Simulation summary

fluorine–gallium neutral-atom pair in isolation, lowest state identified, atoms colliding head-on, vs. initial relative kinetic energy by scalar-relativistic LDA (remark: not checked against measurements) → distance of closest approach at 1000 eV 0.4072 Å, distance of closest approach at 3000 eV 0.2648 Å
an isolated pair of neutral Si and Ca atoms, lowest electronic state found, head-on collision, by centre-of-mass energy by scalar-relativistic r2SCAN (remark: not checked against measurements) → distance of closest approach at 1 eV 1.968 Å, distance of closest approach at 3 eV 1.780 Å, distance of closest approach at 10 eV 1.486 Å, distance of closest approach at 30 eV 1.223 Å, distance of closest approach at 100 eV 0.948 Å, distance of closest approach at 300 eV 0.665 Å
an isolated pair of neutral Co and Au atoms, lowest electronic state found, head-on collision, by centre-of-mass energy by scalar-relativistic ωB97M-V (remark: not checked against measurements) → distance of closest approach at 1000 eV 0.654 Å, distance of closest approach at 3000 eV 0.4784 Å
an isolated pair of neutral P and Rh atoms, lowest electronic state found, head-on collision, by centre-of-mass energy by scalar-relativistic LDA (remark: not checked against measurements) → distance of closest approach at 1000 eV 0.537 Å, distance of closest approach at 3000 eV 0.3663 Å
an isolated pair of neutral Xe and La atoms, lowest electronic state found, head-on collision, by centre-of-mass energy by scalar-relativistic CCSD(T) (remark: not checked against measurements; less sure, as one determinant describes the pair poorly) → distance of closest approach at 100 eV 1.380 Å, distance of closest approach at 300 eV 1.045 Å
zirconium–iodine neutral-atom pair in isolation, lowest state identified, atoms colliding head-on, vs. initial relative kinetic energy by scalar-relativistic ωB97M-V (remark: not checked against measurements) → distance of closest approach at 1 eV 2.064 Å, distance of closest approach at 3 eV 1.983 Å, distance of closest approach at 10 eV 1.809 Å, distance of closest approach at 30 eV 1.574 Å, distance of closest approach at 100 eV 1.257 Å, distance of closest approach at 300 eV 0.967 Å
gallium–gold neutral-atom pair in isolation, lowest state identified, atoms colliding head-on, vs. initial relative kinetic energy by scalar-relativistic r2SCAN (remark: not checked against measurements) → distance of closest approach at 1000 eV 0.672 Å, distance of closest approach at 3000 eV 0.4969 Å
nickel–platinum neutral-atom pair in isolation, lowest state identified, atoms colliding head-on, vs. initial relative kinetic energy by scalar-relativistic MP2 (remark: not checked against measurements; lacks spin-orbit coupling, which matters here) → distance of closest approach at 30 eV 1.320 Å, distance of closest approach at 100 eV 1.085 Å